Calculated properties

trigonal tellurium (P3$_{1}$21) by PBE+D3(BJ) → length of lattice vector a 4.310 Å, lattice constant c 5.975 Å, theoretical density 6.614 g/cc, average nearest-neighbor distance 2.917 Å, shortest Te–X distance (X in the first shell) 2.917 Å, longest Te bond length in the first coordination shell 2.917 Å; vs measured: a = 4.457, c = 5.927 Å (hexagonal), density 6.237 g/cm³ (293 K)
InGaSSe (P-6m2) by PBE+D3(BJ) → length of lattice vector a 3.805 Å, lattice constant c 16.01 Å, theoretical density 4.890 g/cc, average nearest-neighbor distance 2.510 Å, shortest In–X distance (X in the first shell) 2.612 Å, longest In bond length in the first coordination shell 2.778 Å
Ga$_{2}$AlP$_{2}$As (P3m1) by PBEsol → length of lattice vector a 3.903 Å, lattice constant c 9.569 Å, theoretical density 3.990 g/cc, average nearest-neighbor distance 2.373 Å
SnWO$_{5}$ (Amm2), ε$_{biax}$ = -2% in the (010) plane by PBEsol → length of lattice vector a 3.732 Å, b-axis length 3.841 Å, lattice constant c 13.28 Å, theoretical density 6.673 g/cc, average nearest-neighbor distance 1.881 Å, shortest O–X distance (X in the first shell) 1.761 Å